r2SCAN+rVV10 run on CdF₂(111) slab, top Cd atom (originally bonded to 7 F) carrying 1 Br (the surface has 1 F fewer), 1.50 nm² cell finished: Bader charge of the Cd atom = 1.45 e, outward displacement of the Cd atom = 0.02 Å, length of the Cd atom's shortest bond to the surface = 2.28 Å, number of the Cd atom's remaining bonds to the surface = 6
r2SCAN run on MgZn7Se8 (F-43m), Cd on Mg's site, an ordered alloy finished: Bader charge of the Cd atom (defect charge 0) = 0.80 e
r2SCAN+rVV10 run on In₃AlAs₄ (P-43m), Cd-on-Al substitution (CdAl), an ordered alloy finished: Bader charge of the Cd atom (defect charge -1) = 0.54 e
r2SCAN+rVV10 run on As₂Se₃ (arsenic selenide) (C2/m), Cd-on-As substitution (CdAs), on the 4i site with 6 Se neighbours at a mean 2.68 Å finished: Bader charge of the Cd atom (defect charge -1) = 0.85 e